Experiment gives UBaO4 (Pbcm) a formation enthalpy of -1988.2 kJ/mol (298 K). With HSE06 hybrid DFT, we obtain for UBaO₄ [Pbcm] a formation enthalpy of -3.39 eV atom⁻¹.
With HSE06 hybrid DFT, we obtain for WSnS2Te2 [Cm] (remark: doubtful: it includes the strain energy of another functional's geometry) a formation enthalpy of -0.08 eV atom⁻¹.
With SCAN, we obtain for Al₃Ga₅N₇P [P3m1] (remark: doubtful: it includes the strain energy of another functional's geometry) a formation enthalpy of -0.81 eV atom⁻¹.
Calculations on PtSn₂Se₆ [P3̄1m] with optB88-vdW yield a formation enthalpy of -0.35 eV atom⁻¹.
With DFT (PBEsol), we obtain for NbTa₂TiC₄ [I4̄m2] a formation enthalpy of -0.77 eV atom⁻¹.
Calculations on ReAgKCl₆ [P312] with AM05 (remark: doubtful: it includes the strain energy of another functional's geometry) yield a formation enthalpy of -0.81 eV atom⁻¹.
Calculations on Ag₂RhZr [I4/mmm] with SG4 yield a formation enthalpy of -0.36 eV atom⁻¹.
Calculations on Sb6STe8 [Cm] with r2SCAN+D3(BJ) yield a formation enthalpy of -0.14 eV atom⁻¹.
With MACE-MPA-0 (machine-learned potential), we obtain for Y2Rh2Zn [C2/c] a formation enthalpy of -0.76 eV atom⁻¹.
With DFT (PBEsol), we obtain for InCoSc₂ [P4/mmm] a formation enthalpy of -0.44 eV atom⁻¹.
Calculations on In3Ga2P4Sb [R3m] with PBEsol+D3 (remark: doubtful: it includes the strain energy of another functional's geometry) yield a formation enthalpy of -0.16 eV atom⁻¹.
Calculations on La3SnSb2 [Immm] with AM05 yield a formation enthalpy of -1.00 eV atom⁻¹.